According to r²SCAN+D3(BJ), a neutral Te vacancy (6-fold site) in Bi2Sb2Se3Te3 (C2/m) (30-atom cell) has a mean outward displacement of first-shell atoms from the defect site of -0.153 Å and a largest atomic shift in the host crystal of 0.154 Å. At the r2SCAN meta-GGA level, a neutral C-on-Si antisite (site 1 of 2) in C₃MoSiTi (P3m1, no. 156) (calculated in a cell of 48 atoms) shows a mean outward displacement of first-shell atoms from the defect site of -0.197 Å and a largest atomic shift in the host crystal of 0.343 Å. According to r2SCAN meta-GGA, a neutral C-on-Co antisite in lanthanum cobalt carbide LaCoC (P4₂/mmc, no. 131) (calculated in a cell of 24 atoms) (remark: doubtful) has a mean outward displacement of first-shell atoms from the defect site of -0.469 Å and a largest atomic shift in the host crystal of 0.469 Å. At the r2SCAN meta-GGA level, a neutral Zn-on-Au antisite in intermetallic Ni₂AuZn (P4/mmm, no. 123) (calculated in a cell of 32 atoms) shows a mean outward displacement of first-shell atoms from the defect site of -0.048 Å and a largest atomic shift in the host crystal of 0.066 Å. According to r2SCAN meta-GGA, a neutral missing Mg atom in intermetallic MgLaRh₄ (F-43m, no. 216) (calculated in a cell of 24 atoms) has a mean outward displacement of first-shell atoms from the defect site of 0.010 Å and a largest atomic shift in the host crystal of 0.356 Å. According to r2SCAN meta-GGA, a neutral missing Pd atom (site 2 of 5) in intermetallic MnPd₁₂Au₃ (P4/mmm, no. 123) (calculated in a cell of 32 atoms) has a mean outward displacement of first-shell atoms from the defect site of -0.027 Å and a largest atomic shift in the host crystal of 0.043 Å. According to r2SCAN meta-GGA, a neutral Cr-on-Cu antisite in barium copper chromium arsenide BaCuCrAs₂ (I-4m2, no. 119) (calculated in a cell of 25 atoms) has a mean outward displacement of first-shell atoms from the defect site of 0.021 Å and a largest atomic shift in the host crystal of 0.050 Å. At the r2SCAN meta-GGA level, a neutral Ir-on-La antisite in intermetallic LaIrAl₆ (P4/mmm, no. 123) (calculated in a cell of 32 atoms) shows a mean outward displacement of first-shell atoms from the defect site of -0.163 Å and a largest atomic shift in the host crystal of 0.603 Å. At the r2SCAN meta-GGA level, a neutral Si vacancy in BaGa2Si2 (Cmcm) (30-atom cell) shows a mean outward displacement of first-shell atoms from the defect site of 0.037 Å and a largest atomic shift in the host crystal of 0.121 Å. According to r2SCAN meta-GGA, a neutral missing O atom (site 2 of 3) in CaCoO₈S₂ (C2/m, no. 12) (calculated in a cell of 36 atoms) has a mean outward displacement of first-shell atoms from the defect site of -0.164 Å and a largest atomic shift in the host crystal of 0.297 Å. According to r2SCAN meta-GGA, a neutral missing F atom in FSeY (P4/nmm, no. 129) (calculated in a cell of 24 atoms) has a mean outward displacement of first-shell atoms from the defect site of 0.025 Å and a largest atomic shift in the host crystal of 0.059 Å. According to r2SCAN meta-GGA, a neutral missing Rh atom (5-fold site) in intermetallic SrRh₂Sn₂ (P4/nmm, no. 129) (calculated in a cell of 30 atoms) has a mean outward displacement of first-shell atoms from the defect site of -0.043 Å and a largest atomic shift in the host crystal of 0.097 Å. According to r2SCAN meta-GGA, a neutral missing Ga atom (next to 2 P and 2 Sb) in Ga₂InP₂Sb (Cm, no. 8) (calculated in a cell of 36 atoms) has a mean outward displacement of first-shell atoms from the defect site of -0.247 Å and a largest atomic shift in the host crystal of 0.442 Å. According to r2SCAN meta-GGA, a neutral missing Ba atom in barium magnesium bismuth oxide Ba₂MgBiO₆ (Fm-3m, no. 225) (calculated in a cell of 30 atoms) has a mean outward displacement of first-shell atoms from the defect site of 0.074 Å and a largest atomic shift in the host crystal of 0.112 Å. According to DFT (PBEsol), a neutral Gd-on-Cu antisite in gadolinium copper oxide Gd₂CuO₄ (Cmce, no. 64) (calculated in a cell of 28 atoms) has a mean outward displacement of first-shell atoms from the defect site of 0.046 Å and a largest atomic shift in the host crystal of 0.253 Å. At the DFT (PBEsol) level, a neutral Cu-on-In antisite in scandium copper indium oxide ScCu₂InO₄ (R-3m, no. 166) (calculated in a cell of 32 atoms) shows a mean outward displacement of first-shell atoms from the defect site of -0.083 Å and a largest atomic shift in the host crystal of 0.133 Å. According to r2SCAN meta-GGA, a neutral missing Se atom (next to 1 Ca, 3 Sc and 2 Y) in calcium yttrium scandium selenide CaYSc₂Se₄ (P2/m, no. 10) (calculated in a cell of 32 atoms) has a mean outward displacement of first-shell atoms from the defect site of -0.001 Å and a largest atomic shift in the host crystal of 0.075 Å. At the r2SCAN meta-GGA level, a neutral Pd-on-Mg antisite (next to 7 Mg and 7 Pd) in intermetallic Mg₄Pd₃ (R-3, no. 148) (calculated in a cell of 28 atoms) shows a mean outward displacement of first-shell atoms from the defect site of -0.013 Å and a largest atomic shift in the host crystal of 0.168 Å. At the r2SCAN meta-GGA level, a neutral missing In atom (site 4 of 4) in intermetallic Mg₂In₉Sn (P4/mmm, no. 123) (calculated in a cell of 24 atoms) shows a mean outward displacement of first-shell atoms from the defect site of -0.081 Å and a largest atomic shift in the host crystal of 0.276 Å. At the HSE06 hybrid DFT level, a neutral missing O atom (2-fold site) in FeO₈RbS₂ (P-3, no. 147) (calculated in a cell of 36 atoms) (remark: not the ground state) shows a mean outward displacement of first-shell atoms from the defect site of -0.327 Å and a largest atomic shift in the host crystal of 0.530 Å. At the DFT (PBEsol) level, a neutral missing B atom (next to 1 As and 3 P) in AsB₃P₂ (P3m1, no. 156) (calculated in a cell of 24 atoms) shows a mean outward displacement of first-shell atoms from the defect site of 0.032 Å and a largest atomic shift in the host crystal of 0.081 Å. According to r2SCAN meta-GGA, a neutral missing Zn atom (13-fold site) in intermetallic BaLa₂Zn₃ (P4/mmm, no. 123) (calculated in a cell of 24 atoms) has a mean outward displacement of first-shell atoms from the defect site of 0.009 Å and a largest atomic shift in the host crystal of 0.199 Å. According to r2SCAN meta-GGA, a neutral missing Ag atom in intermetallic Sr₃Ag₂Ga₇ (C2/m, no. 12) (calculated in a cell of 36 atoms) has a mean outward displacement of first-shell atoms from the defect site of -0.096 Å and a largest atomic shift in the host crystal of 0.156 Å. According to r2SCAN meta-GGA, a neutral Al vacancy in PtCuAl (P-3m1) (36-atom cell) has a mean outward displacement of first-shell atoms from the defect site of -0.052 Å and a largest atomic shift in the host crystal of 0.232 Å. According to r2SCAN meta-GGA, a neutral missing N atom in B1 NZr (calculated in a cell of 32 atoms) has a mean outward displacement of first-shell atoms from the defect site of 0.017 Å and a largest atomic shift in the host crystal of 0.024 Å. According to r2SCAN meta-GGA, a neutral missing La atom (site 2 of 5) in intermetallic MgLa₁₄Bi (P4/mmm, no. 123) (calculated in a cell of 32 atoms) has a mean outward displacement of first-shell atoms from the defect site of -0.042 Å and a largest atomic shift in the host crystal of 0.425 Å. At the r2SCAN meta-GGA level, a neutral In-on-Bi antisite in intermetallic Ag₄InBi (F-43m, no. 216) (calculated in a cell of 24 atoms) shows a mean outward displacement of first-shell atoms from the defect site of -0.020 Å and a largest atomic shift in the host crystal of 0.024 Å. According to r2SCAN meta-GGA, a neutral Bi-on-S antisite in rhodium bismuth sulfide RhBiS₂ (R-3m, no. 166) (calculated in a cell of 28 atoms) has a mean outward displacement of first-shell atoms from the defect site of 0.079 Å and a largest atomic shift in the host crystal of 1.039 Å. At the r2SCAN meta-GGA level, a neutral Mg-on-Sn antisite (site 1 of 2) in magnesium tin mercury selenide MgSn₂HgSe₄ (P2/m, no. 10) (calculated in a cell of 32 atoms) shows a mean outward displacement of first-shell atoms from the defect site of -0.127 Å and a largest atomic shift in the host crystal of 0.192 Å. At the r2SCAN meta-GGA level, a neutral Ta-on-Ti antisite in titanium tantalum antimonide TiTaSb (I4/mmm, no. 139) (calculated in a cell of 30 atoms) shows a mean outward displacement of first-shell atoms from the defect site of 0.016 Å and a largest atomic shift in the host crystal of 0.037 Å. At the r2SCAN meta-GGA level, a neutral missing Pt atom in intermetallic ScRhPt₂ (P4/mmm, no. 123) (calculated in a cell of 32 atoms) shows a mean outward displacement of first-shell atoms from the defect site of -0.036 Å and a largest atomic shift in the host crystal of 0.080 Å. According to r2SCAN meta-GGA, a neutral Sc-on-Pt antisite (site 2 of 2) in intermetallic Sc₅Pt₄Ga (P4/mmm, no. 123) (calculated in a cell of 40 atoms) has a mean outward displacement of first-shell atoms from the defect site of 0.136 Å and a largest atomic shift in the host crystal of 0.424 Å.